First-principles data

optB88-vdW gives Fe6GaSn in P-6m2, no. 187 a calculated band-gap energy of 0.00 eV.
r2SCAN+D4 gives C4H5N3O5 in P-1, no. 2 a calculated band-gap energy of 2.83 eV.
HSE12 predicts that SnGe2SiSe8 in P-4, no. 81 (biaxially strained by +0.5% in the (100) plane) has a calculated band-gap energy of 3.02 eV.
HSE06 predicts that Ag3BiSe4 in I-42m, no. 121 (biaxially strained by -1.2% in the (001) plane) has a calculated band-gap energy of 0.00 eV.
DD-RSH-CAM gives SnGeO2 in Pc, no. 7 (biaxially strained by +1% in the (010) plane) a calculated band-gap energy of 2.68 eV.
r2SCAN+D3(BJ) predicts that 1T-HfS2 (uniaxial strain ε = +2% along [0001]) has a calculated band-gap energy of 1.44 eV. Experiment gives unstrained HfS2 (P-3m1) a band gap of 1.96 eV (indirect).
HSE06 predicts that Sc4N2Se3 in C2/m, no. 12 has a calculated band-gap energy of 2.29 eV.
HSE06 gives CuN3 in I41/amd, no. 141 (external pressure of 8 GPa) a calculated band-gap energy of 1.93 eV. Experimentally, CuN3 (I41/a) at ambient pressure has a band gap of 4.17 eV.